{"formula": "monoclinic potassium sodium manganese iodide KNaMnI4", "sg": "#11", "xc": "r²SCAN+U+rVV10", "minimum manganese–iodine bond distance d_min [Å]": 2.68, "minimum sodium–iodine bond distance d_min [Å]": 3.17, "minimum potassium–iodine bond distance d_min [Å]": 3.42}
{"formula": "trigonal La-Mg-Ag-In compound LaMgAg2In2", "sg": "#164", "xc": "r2SCAN", "minimum silver–indium bond distance d_min [Å]": 2.75, "minimum magnesium–silver bond distance d_min [Å]": 3.02, "minimum lanthanum–indium bond distance d_min [Å]": 3.39}
{"formula": "CaMoSiO5", "sg": "C2/c", "xc": "r²SCAN+U", "minimum silicon–oxygen bond distance d_min [Å]": 1.64, "minimum molybdenum–oxygen bond distance d_min [Å]": 1.92, "minimum calcium–oxygen bond distance d_min [Å]": 2.29}
{"formula": "tetragonal chromium hafnium vanadium oxide CrHfVO6", "sg": "#102", "xc": "r²SCAN+U", "minimum vanadium–oxygen bond distance d_min [Å]": 1.83, "minimum chromium–oxygen bond distance d_min [Å]": 1.95, "minimum hafnium–oxygen bond distance d_min [Å]": 2.03}